- β-Ga2O3 (space group C2/m), S on O's site next to a vacancy of O, on the O site with 3 Ga neighbours at a mean 1.91 Å and the O site with 3 Ga neighbours at a mean 1.91 Å, net spin 1 μB at charge +1 and 0 μB at charge 0, in a metastable form at charge 0: DD-r²SCAN (remark: one charge is never the lowest (negative U)) ΔQ (+1/0) 5.87 amu^½ Å, max. atomic displacement, +1/0 0.61 Å
- zinc oxide (ZnO), Bi dopant on a Zn site, total spin moment of 0 μB in the +3 charge state and 1 μB in the +2 charge state: DD-r²SCAN ΔQ (+3/+2) 6.43 amu^½ Å, max. atomic displacement, +3/+2 0.68 Å